Within optB86b-vdW, a bilayer of GaSe-type GaInSe2 (Se-Ga-In-Se from the bottom) sliding from AbbA BccB to AbbA CaaC stacking (bottom-up stacking notation, uppercase anions) (remark: not checked against measurements) is found to have a lattice constant (fixed at the lone layer's) of 3.893 Å, a change in the electrostatic potential step (vacuum above minus below) of 35.1 mV and a switchable 2D polarization (half the magnitude of the change in the vertical dipole per area) of 0.156 pC/m.